Relaxed structures from a DFT study of the reaction O-H* + Fe(iPr-amd)2 → O-Fe(iPr-amd)* + HiPr-amd (first ligand exchange; iPr-amd = N,N'-diisopropylacetamidinato) on α-cristobalite SiO2(101) with 4.9 single silanols per nm²

They can include metastable forms and reference structures, such as a clean host or a free molecule. Learned potentials proposed many of the starting structures, and made any amorphous part.

A slab (C16FeH50N4O64Si32, net moment 4 μB), relaxed in r2SCAN+rVV10 with the first 40 atoms held:
167
Lattice="12.8567 0 0 -2.0524 12.6918 0 0 0 27.5" pbc="T T F"
H 7.08 2.814 6
H 3.353 5.987 6
H -0.375 9.16 6
H 8.755 12.333 6
H 1.73 0.184 6.474
H 10.859 3.357 6.474
H 7.132 6.53 6.474
H 3.405 9.703 6.474
O 5.86 1.102 7.332
O 2.133 4.275 7.332
O 11.262 7.448 7.332
O 7.535 10.621 7.332
Si 6.589 2.542 7.355
Si 2.862 5.715 7.355
Si -0.866 8.888 7.355
Si 8.264 12.061 7.355
Si 2.254 0.295 7.843
O 9.267 0.518 7.773
Si 11.383 3.467 7.843
O 5.539 3.691 7.773
Si 7.656 6.64 7.843
O 1.812 6.864 7.773
Si 3.929 9.813 7.843
O 10.941 10.037 7.773
O 0 2.816 7.898
O 9.129 5.989 7.898
O 5.402 9.162 7.898
O 1.675 12.335 7.898
Si 5.232 0.017 8.345
O 2.383 1.84 8.29
Si 1.505 3.19 8.345
O 11.512 5.013 8.29
Si 10.634 6.363 8.345
O 7.785 8.186 8.29
Si 6.907 9.536 8.345
O 4.058 11.358 8.29
O 7.806 2.577 8.414
O 4.078 5.75 8.414
O 0.351 8.923 8.414
O 9.481 12.096 8.414
Si 9.104 1.719 8.858
O 10.408 2.672 8.864
Si 5.377 4.89 8.851
O 6.679 5.847 8.865
Si 1.648 8.065 8.854
O 2.954 9.016 8.865
Si 10.781 11.239 8.852
O -0.773 12.193 8.864
O 5.264 0.666 9.816
O 1.533 3.826 9.825
O 10.684 7.013 9.814
O 6.902 10.162 9.84
O 5.179 4.298 10.342
O 8.909 1.166 10.368
O 1.429 7.504 10.354
O 10.583 10.679 10.354
O 0.094 2.13 11.222
O 9.217 5.302 11.155
Si 9.989 6.729 11.232
O 1.808 11.639 11.21
Si 4.612 0.385 11.259
Si 0.868 3.554 11.264
O 5.472 8.496 11.276
Si 6.263 9.912 11.302
O 3.558 1.564 11.599
O -0.162 4.749 11.608
O 8.957 7.924 11.556
O 5.266 11.111 11.708
Si 9.381 1.359 11.908
Si 5.648 4.5 11.878
Si 1.91 7.679 11.891
Si 11.068 10.864 11.889
O 10.86 0.76 12.135
O 7.133 3.916 12.117
O 3.376 7.039 12.086
O -0.305 10.276 12.102
O 9.499 2.925 12.307
Si 8.676 4.312 12.327
O 5.753 6.062 12.257
O 2.039 9.236 12.308
O -1.696 12.42 12.315
O 5.775 0.435 12.373
Si 12.407 1.123 12.38
O 2.027 3.566 12.393
O 11.131 6.735 12.377
Si 4.912 7.436 12.371
O 7.441 9.887 12.416
Si 1.242 10.64 12.362
Si 3.344 2.691 12.744
Si -0.403 5.879 12.744
Si 8.774 9.025 12.733
O 4.615 3.689 12.823
O 0.86 6.883 12.836
O 10.035 10.034 12.818
Si 5.017 12.261 12.834
O 8.353 0.565 12.871
O 8.9 5.106 13.744
O -0.227 1.858 13.822
O 1.438 11.387 13.799
O 5.031 8.056 13.862
H 9.819 5.114 14.054
H 8.614 7.291 14.122
O 8.542 8.254 14.144
H 5.852 8.481 14.133
H 0.671 1.804 14.177
O 3.011 1.967 14.165
O -0.769 5.156 14.159
H 2.327 11.336 14.181
H 3.32 1.059 14.27
H -0.472 4.246 14.277
O 4.594 11.678 14.267
H 8.845 11.912 14.551
H 3.064 9.376 14.875
H 4.941 10.963 14.886
H 7.928 2.022 15.136
H 6.711 4.112 15.176
H 10.328 12.021 15.516
H 5.634 2.767 15.578
C 9.237 11.997 15.566
H 9.221 3.948 15.795
C 6.488 3.35 15.926
H 10.941 0.254 15.983
C 2.915 9.433 15.953
H 9.133 9.906 15.99
C 7.707 2.446 16.122
H 6.572 7.611 16.231
H 2.108 8.749 16.22
H 2.604 10.447 16.226
N 5.237 10.04 16.317
H 4.496 8.071 16.364
N 7.302 10.833 16.407
C 8.755 10.837 16.428
C 6.546 9.751 16.486
C 8.958 3.213 16.554
H 9.797 2.525 16.677
H 8.124 8.312 16.716
C 4.198 9.076 16.685
H 6.193 3.864 16.843
C 7.048 8.381 16.839
Fe 5.763 12.015 16.942
N 7.452 1.279 16.96
H 8.816 3.749 17.493
H 6.804 8.165 17.883
C 9.276 10.965 17.857
H 10.368 10.997 17.873
C 3.952 9.063 18.191
C 7.402 1.274 18.294
H 8.895 11.887 18.304
H 3.159 8.356 18.448
H 3.648 10.06 18.516
H 8.945 10.127 18.475
H 7.007 3.373 18.6
H 4.846 8.784 18.75
N 7.498 0.046 18.807
C 7.273 2.49 19.17
H 8.215 2.683 19.688
H 6.512 2.326 19.932
H 5.897 10.402 19.995
H 3.528 11.372 20.236
C 5.385 12.481 20.234
H 7.29 11.453 20.267
H 5.362 0.416 20.449
C 6.253 11.27 20.552
C 3.948 12.261 20.708
H 7.851 0.646 20.783
H 6.218 11.034 21.617
H 3.912 12.123 21.791

A slab (C16FeH50N4O64Si32, net moment 4 μB), relaxed in r2SCAN+rVV10 with the first 40 atoms held:
167
Lattice="12.8567 0 0 -2.0524 12.6918 0 0 0 27.5" pbc="T T F"
H 7.08 2.814 6
H 3.353 5.987 6
H -0.375 9.16 6
H 8.755 12.333 6
H 1.73 0.184 6.474
H 10.859 3.357 6.474
H 7.132 6.53 6.474
H 3.405 9.703 6.474
O 5.86 1.102 7.332
O 2.133 4.275 7.332
O 11.262 7.448 7.332
O 7.535 10.621 7.332
Si 6.589 2.542 7.355
Si 2.862 5.715 7.355
Si -0.866 8.888 7.355
Si 8.264 12.061 7.355
Si 2.254 0.295 7.843
O 9.267 0.518 7.773
Si 11.383 3.467 7.843
O 5.539 3.691 7.773
Si 7.656 6.64 7.843
O 1.812 6.864 7.773
Si 3.929 9.813 7.843
O 10.941 10.037 7.773
O 0 2.816 7.898
O 9.129 5.989 7.898
O 5.402 9.162 7.898
O 1.675 12.335 7.898
Si 5.232 0.017 8.345
O 2.383 1.84 8.29
Si 1.505 3.19 8.345
O 11.512 5.013 8.29
Si 10.634 6.363 8.345
O 7.785 8.186 8.29
Si 6.907 9.536 8.345
O 4.058 11.358 8.29
O 7.806 2.577 8.414
O 4.078 5.75 8.414
O 0.351 8.923 8.414
O 9.481 12.096 8.414
Si 9.103 1.719 8.859
O 10.408 2.672 8.864
Si 5.377 4.89 8.851
O 6.679 5.847 8.865
Si 1.648 8.065 8.854
O 2.954 9.016 8.864
Si 10.781 11.239 8.852
O -0.773 12.194 8.864
O 5.263 0.668 9.815
O 1.532 3.827 9.825
O 10.683 7.013 9.814
O 6.902 10.161 9.84
O 5.18 4.298 10.342
O 8.909 1.166 10.369
O 1.428 7.504 10.354
O 10.585 10.679 10.354
O 0.09 2.134 11.223
O 9.214 5.305 11.156
Si 9.987 6.731 11.232
O 1.806 11.643 11.208
Si 4.611 0.389 11.258
Si 0.867 3.557 11.264
O 5.47 8.501 11.279
Si 6.263 9.915 11.302
O 3.557 1.568 11.597
O -0.161 4.754 11.607
O 8.957 7.928 11.555
O 5.268 11.117 11.705
Si 9.379 1.36 11.91
Si 5.646 4.502 11.878
Si 1.909 7.682 11.891
Si 11.068 10.866 11.889
O 10.858 0.761 12.137
O 7.132 3.918 12.12
O 3.375 7.041 12.088
O -0.305 10.279 12.105
O 9.497 2.927 12.306
Si 8.675 4.314 12.328
O 5.751 6.065 12.256
O 2.039 9.239 12.306
O -1.696 12.423 12.311
O 5.774 0.44 12.37
Si 12.405 1.126 12.379
O 2.025 3.568 12.393
O 11.129 6.738 12.377
Si 4.91 7.439 12.373
O 7.439 9.889 12.418
Si 1.243 10.644 12.362
Si 3.342 2.693 12.743
Si -0.404 5.882 12.744
Si 8.774 9.028 12.733
O 4.613 3.692 12.823
O 0.859 6.888 12.837
O 10.034 10.038 12.818
Si 5.015 12.264 12.832
O 8.352 0.568 12.874
O 8.901 5.106 13.746
O -0.227 1.859 13.823
O 1.442 11.391 13.798
O 5.031 8.056 13.865
H 9.82 5.11 14.056
H 8.617 7.294 14.124
O 8.546 8.257 14.145
H 5.845 8.497 14.128
H 0.671 1.804 14.176
O 3.01 1.967 14.163
O -0.771 5.159 14.158
H 2.335 11.345 14.173
H 3.32 1.059 14.267
H -0.467 4.251 14.28
O 4.585 11.677 14.261
H 8.847 11.914 14.546
H 3.066 9.383 14.876
H 4.938 10.973 14.892
H 7.872 2.029 15.144
H 6.639 4.11 15.205
H 10.33 12.026 15.512
H 5.578 2.753 15.606
C 9.24 12.002 15.561
H 9.139 3.98 15.803
H 10.942 0.26 15.974
C 6.429 3.341 15.952
C 2.914 9.444 15.954
H 9.134 9.912 15.988
C 7.658 2.449 16.133
H 6.573 7.624 16.219
H 2.11 8.757 16.222
H 2.598 10.456 16.223
N 5.237 10.056 16.317
H 4.498 8.088 16.372
N 7.305 10.842 16.407
C 8.758 10.844 16.426
C 6.546 9.763 16.485
H 9.758 2.55 16.646
C 8.906 3.227 16.553
H 8.121 8.321 16.722
C 4.197 9.093 16.689
C 7.043 8.391 16.836
H 6.135 3.846 16.874
N 7.423 1.279 16.974
Fe 5.767 12.022 16.955
H 8.776 3.743 17.505
H 6.788 8.169 17.875
C 9.282 10.974 17.853
H 10.373 11.004 17.867
C 3.949 9.086 18.194
C 7.384 1.275 18.309
H 8.903 11.897 18.3
H 3.163 8.373 18.454
H 3.636 10.082 18.513
H 8.951 10.137 18.473
H 6.977 3.371 18.617
N 7.503 0.048 18.821
H 4.846 8.818 18.756
C 7.247 2.489 19.185
H 8.187 2.686 19.707
H 6.485 2.318 19.946
H 5.94 10.411 20.006
C 5.401 12.483 20.249
H 3.561 11.346 20.267
H 7.32 11.48 20.275
H 5.37 0.388 20.471
C 6.287 11.284 20.563
C 3.969 12.245 20.732
H 7.858 0.654 20.796
H 6.258 11.045 21.628
H 3.942 12.112 21.816

A slab (C16FeH50N4O64Si32, net moment 4 μB), relaxed in r2SCAN+rVV10 with the first 40 atoms held:
167
Lattice="12.8567 0 0 -2.0524 12.6918 0 0 0 27.5" pbc="T T F"
H 7.08 2.814 6
H 3.353 5.987 6
H -0.375 9.16 6
H 8.755 12.333 6
H 1.73 0.184 6.474
H 10.859 3.357 6.474
H 7.132 6.53 6.474
H 3.405 9.703 6.474
O 5.86 1.102 7.332
O 2.133 4.275 7.332
O 11.262 7.448 7.332
O 7.535 10.621 7.332
Si 6.589 2.542 7.355
Si 2.862 5.715 7.355
Si -0.866 8.888 7.355
Si 8.264 12.061 7.355
Si 2.254 0.295 7.843
O 9.267 0.518 7.773
Si 11.383 3.467 7.843
O 5.539 3.691 7.773
Si 7.656 6.64 7.843
O 1.812 6.864 7.773
Si 3.929 9.813 7.843
O 10.941 10.037 7.773
O 0 2.816 7.898
O 9.129 5.989 7.898
O 5.402 9.162 7.898
O 1.675 12.335 7.898
Si 5.232 0.017 8.345
O 2.383 1.84 8.29
Si 1.505 3.19 8.345
O 11.512 5.013 8.29
Si 10.634 6.363 8.345
O 7.785 8.186 8.29
Si 6.907 9.536 8.345
O 4.058 11.358 8.29
O 7.806 2.577 8.414
O 4.078 5.75 8.414
O 0.351 8.923 8.414
O 9.481 12.096 8.414
Si 10.775 11.236 8.85
Si 9.108 1.719 8.852
O 10.406 2.678 8.863
Si 5.38 4.895 8.853
O 6.682 5.849 8.862
Si 1.651 8.067 8.854
O 2.953 9.021 8.863
O -0.775 12.188 8.865
O 5.254 0.619 9.843
O 1.515 3.813 9.833
O 10.649 6.997 9.828
O 6.939 10.207 9.808
O 10.529 10.65 10.333
O 8.931 1.143 10.351
O 5.203 4.345 10.361
O 1.464 7.504 10.358
O 5.467 8.513 11.149
Si 6.24 9.936 11.227
Si 4.561 0.423 11.286
O 0.037 2.169 11.269
Si 0.847 3.574 11.279
O 9.21 5.331 11.263
Si 9.984 6.755 11.272
O 1.677 11.728 11.302
O 3.612 1.692 11.572
O -0.152 4.803 11.607
O 8.953 7.953 11.606
O 5.197 11.121 11.564
Si 9.378 1.34 11.896
Si 5.658 4.572 11.9
Si 1.924 7.739 11.895
Si 11.024 10.845 11.862
O -0.375 10.189 12.039
O 10.845 0.74 12.184
O 7.122 3.956 12.179
O 3.404 7.147 12.153
O -1.69 12.41 12.23
O 9.475 2.904 12.289
O 5.779 6.141 12.277
Si 4.956 7.526 12.336
O 2.023 9.305 12.271
O 5.705 0.385 12.439
Si 12.404 1.101 12.396
O 1.998 3.581 12.412
Si 8.677 4.3 12.401
O 11.145 6.784 12.399
O 7.387 9.95 12.366
Si 1.13 10.652 12.392
Si -0.382 5.929 12.749
Si 8.705 9.088 12.737
Si 4.992 12.223 12.734
O 8.298 0.543 12.802
Si 3.355 2.765 12.767
O 4.593 3.812 12.841
O 0.884 6.933 12.84
O 9.973 10.082 12.831
O 5.212 8.314 13.745
O -0.189 1.742 13.871
O 8.916 4.974 13.87
O 1.122 11.265 13.883
H 6.114 8.278 14.097
H 4.84 10.431 14.103
O 4.766 11.4 14.14
H 0.718 1.668 14.201
O 3.076 2.039 14.169
H 9.829 4.952 14.191
O -0.728 5.217 14.174
O 8.322 8.378 14.155
H 8.714 7.52 14.346
H 1.877 11.681 14.316
H -0.289 4.383 14.371
H 3.791 1.558 14.69
H 2.733 9.083 14.806
H 8.413 2.383 14.985
H 7.13 12.643 14.957
H 2.972 6.835 15.134
H 6.558 3.733 15.451
H 10.383 1.06 15.632
H 4.796 3.559 15.563
H 0.661 8.137 15.72
H 2.224 0.196 15.784
C 9.388 0.634 15.777
N 7.016 1.112 15.908
C 8.338 1.736 15.872
C 2.699 8.849 15.874
N 4.792 0.935 15.997
C 5.889 1.764 15.98
C 5.746 3.261 16.005
C 3.265 7.423 16.009
H 4.353 7.432 16.058
H 0.792 9.863 16.08
Fe 4.01 11.939 16.219
C 1.226 8.885 16.284
N 3.489 9.92 16.486
H 9.391 0.057 16.705
H 3.297 2.29 16.666
C 2.591 0.274 16.807
C 3.704 1.303 16.932
H 2.876 6.897 16.883
H 5.771 3.646 17.027
C 8.629 2.575 17.12
H 9.672 2.899 17.111
H 0.917 11.983 17.103
H 8.004 3.462 17.196
H 1.109 8.663 17.348
H 1.754 0.53 17.46
C 3.75 10.04 17.785
H 8.474 1.963 18.013
N 4.241 11.245 18.094
C 4.195 1.359 18.378
H 3.192 8.039 18.376
H 5.001 2.084 18.511
H 6.883 11.181 18.523
H 4.573 0.378 18.67
C 3.476 8.983 18.821
H 3.379 1.636 19.05
H 7.128 0.022 19.198
C 4.921 11.635 19.32
H 4.356 8.823 19.443
C 6.309 11.001 19.433
H 2.671 9.316 19.479
H 6.243 9.92 19.58
H 6.858 11.419 20.28
H 3.094 11.8 20.494
C 4.125 11.466 20.619
H 4.112 10.435 20.971
H 4.582 12.072 21.405

A slab (C16FeH50N4O64Si32, net moment 4 μB), relaxed in r2SCAN+rVV10 with the first 40 atoms held:
167
Lattice="12.8567 0 0 -2.0524 12.6918 0 0 0 27.5" pbc="T T F"
H 7.08 2.814 6
H 3.353 5.987 6
H -0.375 9.16 6
H 8.755 12.333 6
H 1.73 0.184 6.474
H 10.859 3.357 6.474
H 7.132 6.53 6.474
H 3.405 9.703 6.474
O 5.86 1.102 7.332
O 2.133 4.275 7.332
O 11.262 7.448 7.332
O 7.535 10.621 7.332
Si 6.589 2.542 7.355
Si 2.862 5.715 7.355
Si -0.866 8.888 7.355
Si 8.264 12.061 7.355
Si 2.254 0.294 7.843
O 9.266 0.518 7.774
Si 11.383 3.467 7.843
O 5.539 3.691 7.774
Si 7.656 6.64 7.843
O 1.812 6.864 7.774
Si 3.929 9.813 7.843
O 10.942 10.037 7.774
O 0 2.816 7.898
O 9.129 5.989 7.898
O 5.402 9.162 7.898
O 1.675 12.335 7.898
Si 5.232 0.017 8.345
O 2.383 1.84 8.29
Si 1.505 3.19 8.345
O 11.512 5.013 8.29
Si 10.634 6.363 8.345
O 7.785 8.186 8.29
Si 6.907 9.536 8.345
O 4.058 11.358 8.29
O 7.806 2.577 8.414
O 4.078 5.75 8.414
O 0.351 8.923 8.414
O 9.48 12.096 8.414
Si 10.784 11.239 8.849
Si 9.106 1.72 8.855
O 10.408 2.676 8.863
Si 5.377 4.892 8.855
O 6.68 5.847 8.864
Si 1.647 8.063 8.851
O 2.953 9.015 8.865
O -0.776 12.2 8.863
O 5.208 0.676 9.817
O 1.535 3.858 9.808
O 10.656 7.004 9.825
O 6.938 10.141 9.84
O 1.418 7.476 10.339
O 10.628 10.649 10.344
O 8.93 1.163 10.363
O 5.189 4.325 10.358
O 0.067 2.195 11.201
Si 0.855 3.609 11.24
O 9.177 5.361 11.24
Si 4.577 0.437 11.283
Si 9.976 6.77 11.263
O 5.423 8.562 11.317
Si 6.26 9.949 11.289
O 1.759 11.7 11.272
O -0.175 4.81 11.569
O 8.969 7.984 11.6
O 5.294 11.207 11.569
O 3.563 1.637 11.668
Si 9.405 1.383 11.897
Si 5.65 4.558 11.894
Si 1.905 7.68 11.868
Si 11.088 10.894 11.877
O 3.364 7.028 12.074
O 10.882 0.788 12.151
O 7.119 3.944 12.159
O 2.038 9.241 12.238
O -0.309 10.286 12.198
O -1.654 12.471 12.205
O 5.788 0.477 12.348
Si 12.434 1.157 12.35
O 9.505 2.953 12.273
O 5.763 6.126 12.259
O 2.003 3.628 12.37
Si 8.665 4.324 12.381
O 11.128 6.772 12.402
Si 4.881 7.475 12.393
O 7.407 9.921 12.433
Si 1.258 10.648 12.404
Si -0.404 5.907 12.737
Si 5.043 12.304 12.74
Si 3.324 2.788 12.788
O 0.856 6.916 12.843
Si 8.766 9.1 12.76
O 10.003 10.14 12.809
O 8.374 0.597 12.857
O 4.6 3.785 12.854
O -0.162 1.844 13.809
O 8.886 5.018 13.846
O 1.669 11.333 13.806
O 4.944 8.074 13.901
H 0.753 1.824 14.133
O -0.724 5.149 14.148
H 5.686 8.639 14.138
O 2.929 2.172 14.228
H -0.425 4.234 14.224
H 9.8 5.018 14.163
H 8.618 7.427 14.231
O 8.596 8.39 14.21
O 4.801 11.564 14.161
H 3.869 11.377 14.338
H 5.899 2 14.371
H -0.974 12.032 14.62
H 1.256 11.187 14.697
H 3.563 1.963 14.952
H -0.449 9.642 15.129
H 10.431 11.129 15.084
H 7.377 2.54 15.161
C 6.442 1.997 15.315
C -1.465 11.5 15.436
H 6.685 0.962 15.566
C -0.59 10.368 15.948
H 1.123 8.362 16.021
H 5.401 3.666 16.132
H -1.638 12.218 16.24
H 4.911 10.008 16.328
N 0.693 10.962 16.329
C 5.635 2.635 16.43
H 2.854 8.519 16.351
H 3.195 4.437 16.507
H -0.075 1.692 16.593
N 4.386 1.894 16.629
C 1.855 8.766 16.717
H 0.551 3.334 16.757
H 10.602 9.279 16.788
C 1.716 10.254 16.849
H 5.222 11.625 16.943
Fe 3.585 0.026 17.045
C -1.279 9.653 17.108
C 5.032 10.592 17.241
C 0.169 2.475 17.314
C 3.357 2.467 17.282
N 2.617 11.031 17.422
C 3.26 3.95 17.484
H -0.698 8.808 17.477
H 7.357 3.277 17.584
N 2.441 1.591 17.663
C 6.461 2.666 17.716
H 1.725 8.27 17.682
H 12.104 2.776 17.817
H 5.907 10.219 17.778
H -1.429 10.35 17.936
H 6.775 1.651 17.971
H 4.153 4.338 17.975
H 2.388 4.229 18.068
C 3.787 10.516 18.118
C 1.2 1.97 18.322
H 3.616 9.466 18.39
H -1.609 12.643 18.418
H 5.894 3.063 18.56
H 1.4 2.771 19.048
C 0.673 0.773 19.099
H 4.116 12.37 19.169
C 3.97 11.313 19.404
H 12.618 1.034 19.638
H 1.416 0.42 19.816
H 4.841 10.961 19.959
H 3.089 11.229 20.043

A slab (H16O64Si32), relaxed in r2SCAN+rVV10 with the first 40 atoms held:
112
Lattice="12.8567 0 0 -2.0524 12.6918 0 0 0 27.5" pbc="T T F"
H 7.08 2.814 6
H 3.353 5.987 6
H -0.375 9.16 6
H 8.755 12.333 6
H 1.73 0.184 6.474
H 10.859 3.357 6.474
H 7.132 6.53 6.474
H 3.405 9.703 6.474
O 5.86 1.102 7.332
O 2.133 4.275 7.332
O 11.262 7.448 7.332
O 7.535 10.621 7.332
Si 6.589 2.542 7.355
Si 2.862 5.715 7.355
Si -0.866 8.888 7.355
Si 8.264 12.061 7.355
Si 2.254 0.294 7.843
O 9.266 0.518 7.774
Si 11.383 3.467 7.843
O 5.539 3.691 7.774
Si 7.656 6.64 7.843
O 1.812 6.864 7.774
Si 3.929 9.813 7.843
O 10.942 10.037 7.774
O 0 2.816 7.898
O 9.129 5.989 7.898
O 5.402 9.162 7.898
O 1.675 12.335 7.898
Si 5.232 0.017 8.345
O 2.383 1.84 8.29
Si 1.505 3.19 8.345
O 11.512 5.013 8.29
Si 10.634 6.363 8.345
O 7.785 8.186 8.29
Si 6.907 9.536 8.345
O 4.058 11.358 8.29
O 7.806 2.577 8.414
O 4.078 5.75 8.414
O 0.351 8.923 8.414
O 9.48 12.096 8.414
Si 10.779 11.239 8.847
Si 9.107 1.719 8.854
O 10.408 2.675 8.863
Si 5.377 4.893 8.855
O 6.68 5.847 8.864
Si 1.648 8.064 8.852
O 2.952 9.02 8.865
O -0.772 12.191 8.865
O 5.257 0.63 9.84
O 1.543 3.843 9.817
O 10.638 7.003 9.827
O 6.945 10.162 9.829
O 1.429 7.499 10.349
O 10.571 10.667 10.34
O 8.931 1.138 10.351
O 5.177 4.329 10.356
O 0.121 2.145 11.209
Si 4.626 0.401 11.301
Si 0.876 3.577 11.255
O 9.214 5.352 11.282
Si 9.996 6.77 11.288
O 5.463 8.535 11.273
Si 6.291 9.928 11.279
O 1.798 11.67 11.328
O 3.603 1.602 11.635
O -0.161 4.761 11.6
O 8.991 7.98 11.646
O 5.293 11.16 11.595
Si 9.432 1.357 11.878
Si 5.674 4.528 11.887
Si 1.936 7.656 11.877
Si 11.079 10.866 11.86
O 3.413 7.04 12.042
O -0.314 10.204 12.048
O 10.908 0.746 12.108
O 7.141 3.896 12.09
O 9.534 2.922 12.243
O -1.614 12.428 12.245
O 5.787 6.089 12.287
O 2.051 9.214 12.315
O 5.791 0.422 12.424
Si 12.456 1.113 12.352
O 2.037 3.6 12.382
Si 8.678 4.287 12.386
O 11.186 6.778 12.384
Si 4.94 7.459 12.373
O 7.439 9.924 12.413
Si 1.214 10.592 12.376
O 8.398 0.569 12.841
Si 3.358 2.75 12.754
O 4.63 3.739 12.842
Si -0.379 5.883 12.751
O 0.911 6.859 12.84
Si 8.786 9.107 12.801
O 10.043 10.124 12.841
Si 5.081 12.264 12.758
O -0.178 1.808 13.811
O 8.803 4.908 13.876
O 5.159 8.055 13.867
O 1.394 11.293 13.85
H 5.043 8.999 14.021
H 0.73 1.793 14.144
O 2.991 2.052 14.183
H 9.687 5.092 14.215
O -0.719 5.164 14.168
O 4.873 11.478 14.171
H -0.436 4.25 14.282
O 8.674 8.467 14.278
H 3.452 1.237 14.4
H 7.926 7.892 14.46
H 0.99 10.828 14.588
H 4.012 11.591 14.582

A slab (C8FeH32N2O64Si32), relaxed in r2SCAN+rVV10 with the first 40 atoms held:
139
Lattice="12.8567 0 0 -2.0524 12.6918 0 0 0 27.5" pbc="T T F"
H 7.08 2.814 6
H 3.353 5.987 6
H -0.375 9.16 6
H 8.755 12.333 6
H 1.73 0.184 6.474
H 10.859 3.357 6.474
H 7.132 6.53 6.474
H 3.405 9.703 6.474
O 5.86 1.102 7.332
O 2.133 4.275 7.332
O 11.262 7.448 7.332
O 7.535 10.621 7.332
Si 6.589 2.542 7.355
Si 2.862 5.715 7.355
Si -0.866 8.888 7.355
Si 8.264 12.061 7.355
Si 2.254 0.295 7.843
O 9.267 0.518 7.773
Si 11.383 3.467 7.843
O 5.539 3.691 7.773
Si 7.656 6.64 7.843
O 1.812 6.864 7.773
Si 3.929 9.813 7.843
O 10.941 10.037 7.773
O 0 2.816 7.898
O 9.129 5.989 7.898
O 5.402 9.162 7.898
O 1.675 12.335 7.898
Si 5.232 0.017 8.345
O 2.383 1.84 8.29
Si 1.505 3.19 8.345
O 11.512 5.013 8.29
Si 10.634 6.363 8.345
O 7.785 8.186 8.29
Si 6.907 9.536 8.345
O 4.058 11.358 8.29
O 7.806 2.577 8.414
O 4.078 5.75 8.414
O 0.351 8.923 8.414
O 9.481 12.096 8.414
Si 9.104 1.72 8.846
O 10.408 2.673 8.866
Si 5.38 4.895 8.851
O 6.683 5.848 8.863
Si 1.649 8.067 8.858
O 2.957 9.015 8.861
Si 10.778 11.235 8.854
O -0.78 12.197 8.862
O 5.284 0.639 9.839
O 1.501 3.791 9.844
O 10.655 7.009 9.822
O 6.935 10.18 9.82
O 8.891 1.142 10.338
O 10.56 10.658 10.345
O 5.203 4.338 10.358
O 1.451 7.509 10.36
O 1.674 11.665 11.137
Si 4.526 0.362 11.237
O 9.227 5.321 11.228
O 5.471 8.5 11.215
Si 6.249 9.919 11.248
O 0.008 2.188 11.334
Si 0.84 3.58 11.296
Si 9.981 6.757 11.259
O 3.571 1.629 11.552
O -0.139 4.818 11.624
O 8.938 7.943 11.595
O 5.215 11.124 11.561
Si 9.348 1.336 11.874
Si 5.67 4.552 11.895
Si 1.915 7.762 11.897
Si 11.055 10.835 11.88
O 10.801 0.68 12.123
O 3.382 7.121 12.134
O -0.34 10.222 12.092
O 7.146 3.957 12.155
O 9.496 2.895 12.268
O 5.753 6.111 12.302
O 2.037 9.314 12.278
O -1.725 12.406 12.274
Si 12.343 1.079 12.389
O 2.011 3.563 12.414
Si 8.703 4.298 12.375
O 11.132 6.789 12.394
Si 4.924 7.496 12.374
O 7.399 9.946 12.383
Si 1.19 10.71 12.407
O 5.643 0.318 12.453
Si 3.366 2.734 12.719
Si 8.715 9.072 12.739
Si 4.997 12.208 12.737
O 8.257 0.584 12.804
O 4.626 3.733 12.82
Si -0.386 5.956 12.753
O 0.872 6.957 12.846
O 9.991 10.057 12.828
O 8.964 4.981 13.834
O 5.132 8.23 13.817
O 1.409 11.485 13.752
O -0.266 1.757 13.861
H 9.886 4.975 14.134
O 3.235 1.985 14.163
O -0.751 5.243 14.177
H 6.035 8.231 14.163
O 8.353 8.354 14.156
H 4.687 10.515 14.177
O 4.797 11.476 14.174
H 2.39 1.558 14.349
H 6.93 2.448 14.339
H 8.729 7.483 14.321
H -0.249 4.459 14.42
Fe 4.708 0.098 14.487
H 12.376 1.219 14.628
C 6.769 2.388 15.421
H 5.304 3.984 15.47
H 6.989 4.534 15.47
H -0.365 12.436 15.513
N 5.772 1.344 15.576
H 8.436 1.033 15.677
H 8.874 2.753 15.774
C 6.303 3.779 15.86
C 8.116 2.01 16.041
H 0.993 10.392 16.139
N 4.203 0.078 16.348
C 1.775 0.116 16.54
H 1.755 1.21 16.539
C 5.056 1.052 16.657
H 6.278 3.884 16.946
H 8.058 1.965 17.131
C 1.041 12.293 17.135
H -1.136 12.447 17.112
C 1.048 10.768 17.162
H 1.97 10.398 17.614
H 0.2 10.379 17.73
C 5.149 1.69 18.012
H 4.422 2.501 18.109
H 6.138 2.105 18.183
H 1.121 12.671 18.163
H 4.941 0.959 18.793
